Simulation summary

copper palladium sulfide CuPdS2 in C2/m by r2SCAN => calculated bandgap 0.00 eV